Simulation summary

Calculations on substitutional Zn on the In site in bixbyite In2O3 [Ia-3] (indium site having 6 oxygen neighbours, mean distance 2.19 Å, excess of spin-up over spin-down worth 1 μB at charge 0 and 0 μB at charge -1, charge 0 relaxed to a metastable form) with HISS (remark: the same atoms are lower as another defect; the carrier changes its orbital on the way; such barriers missed their lab check, and real ones can be far lower) yield a classical capture barrier from the configuration-coordinate curves (electron capture at charge 0) of 0.10 eV and a Marcus capture barrier (electron capture at charge 0) of 0.24 eV.

Calculations on substitutional O on the C site adjacent to substitutional Sc on the Si site in 4H-SiC (hexagonal C site plus cubic (k) Si site, M(q = +1) = 0 μ_B, M(q = 0) = 1 μ_B) with HSE06 (remark: the carrier changes its orbital on the way; from an extrapolated curve; such barriers missed their lab check, and real ones can be far lower) yield a classical capture barrier from the configuration-coordinate curves (electron capture at charge +1) of 0.03 eV, a Marcus capture barrier (electron capture at charge +1) of 0.03 eV and a Marcus capture barrier (hole capture at charge 0) of 0.58 eV.

With HSE06, we obtain for P on Si's site next to interstitial O in beta-Si3N4 [P63/m] (net spin 0 μB at charge +1 and 1 μB at charge 0, in a metastable form at charge +1) (remark: it has rearranged away from the named sites; the pair isn't bound at some charges; the carrier changes its orbital on the way; one vibration describes it poorly; such barriers missed their lab check, and real ones can be far lower) a classical capture barrier from the configuration-coordinate curves (hole capture at charge 0) of 0.59 eV.

With HISS, we obtain for Os on Ti's site in rutile TiO2 [P42/mnm] (net spin 3 μB at charge +1 and 2 μB at charge 0) (remark: depends on the cell's size; the host also self-traps holes; such barriers missed their lab check, and real ones can be far lower) a classical capture barrier from the configuration-coordinate curves (hole capture at charge 0) of 0.88 eV and a Marcus capture barrier (hole capture at charge 0) of 0.88 eV.

With HSE06, we obtain for an O-site vacancy adjacent to a H interstitial in monoclinic HfO2 (oxygen site having 3 hafnium neighbours, mean distance 2.08 Å, excess of spin-up over spin-down worth 1 μB at charge +2 and 0 μB at charge +1, charge +1 relaxed to a metastable form) (remark: one charge is never the lowest (negative U); the pair isn't bound at some charges; such barriers missed their lab check, and real ones can be far lower) a classical capture barrier from the configuration-coordinate curves (electron capture at charge +2) of 0.16 eV and a Marcus capture barrier (electron capture at charge +2) of 0.11 eV.

Calculations on substitutional C on the O site adjacent to substitutional P on the Si site in α-quartz SiO2 [P3_221] (net spin moment: 0 μB for charge +3, 1 μB for charge +2) with DD-r2SCAN (remark: one charge is never the lowest (negative U); the pair isn't bound at some charges; an unsure charge correction; one vibration describes it poorly; such barriers missed their lab check, and real ones can be far lower) yield a classical capture barrier from the configuration-coordinate curves (hole capture at charge +2) of 0.25 eV and a Marcus capture barrier (hole capture at charge +2) of 0.02 eV.

With r2SCAN, we obtain for substitutional Ca on the Ga site adjacent to substitutional P on the N site in hexagonal GaN (spin state with total moment 1 μB for defect charge +2 and 0 μB for defect charge +1, metastable form of the defect at charge +2) (remark: it has rearranged away from the named sites; one charge is never the lowest (negative U); one charge would lose its carrier to a band; from an extrapolated curve; such barriers missed their lab check, and real ones can be far lower) a classical capture barrier from the configuration-coordinate curves (electron capture at charge +2) of 1.14 eV, a Marcus capture barrier (electron capture at charge +2) of 2.44 eV and a Marcus capture barrier (hole capture at charge +1) of 0.37 eV.

Calculations on a H interstitial in θ-Al2O3 (net spin moment: 0 μB for charge +1, 1 μB for charge 0) with DD-r2SCAN (remark: one charge is never the lowest (negative U); from an extrapolated curve; such barriers missed their lab check, and real ones can be far lower) yield a classical capture barrier from the configuration-coordinate curves (electron capture at charge +1) of 0.08 eV, a Marcus capture barrier (electron capture at charge +1) of 0.17 eV and a Marcus capture barrier (hole capture at charge 0) of 0.57 eV.

Calculations on an In-site vacancy adjacent to a H interstitial in ZnGaInO4 [P2/m] (ordered cation arrangement, at the In site with 6 O nearest neighbours, mean distance 2.19 Å, net magnetization 2 μB in charge state +2 and 1 μB in charge state +1) with HISS (remark: the same atoms are lower as another defect; one vibration describes it poorly; such barriers missed their lab check, and real ones can be far lower) yield a classical capture barrier from the configuration-coordinate curves (hole capture at charge +1) of 0.12 eV.

With DD-r2SCAN, we obtain for substitutional Be on the Ga site adjacent to an O-site vacancy in beta-Ga2O3 [C2/m] (Ga site: 6-fold O coordination, mean distance 2.00 Å, O site: 3-fold Ga coordination, mean distance 1.87 Å, net moment 1 μB (q = 0) and 0 μB (q = -1), metastable geometry for q = 0) (remark: one charge is never the lowest (negative U); the host also self-traps holes; such barriers missed their lab check, and real ones can be far lower) a classical capture barrier from the configuration-coordinate curves (hole capture at charge -1) of 0.89 eV and a Marcus capture barrier (hole capture at charge -1) of 0.50 eV.

Calculations on substitutional Ir on the Zr site in monoclinic ZrO2 [P2_1/c] (net spin moment: 0 μB for charge -1, 1 μB for charge -2) with DD-r2SCAN (remark: a lower electronic state was found; one charge is never the lowest (negative U); one vibration describes it poorly; the carrier changes its orbital on the way; the host also self-traps holes; from an extrapolated curve; such barriers missed their lab check, and real ones can be far lower) yield a classical capture barrier from the configuration-coordinate curves (hole capture at charge -2) of 0.77 eV and a Marcus capture barrier (hole capture at charge -2) of 0.51 eV.

Calculations on substitutional Fe on the Al site in rhombohedral perovskite AlLaO3 (net spin moment: 3 μB for charge +2, 2 μB for charge +1) with HSE06 (remark: the spin is unsure; such barriers missed their lab check, and real ones can be far lower) yield a classical capture barrier from the configuration-coordinate curves (hole capture at charge +1) of 0.01 eV and a Marcus capture barrier (hole capture at charge +1) of 0.01 eV.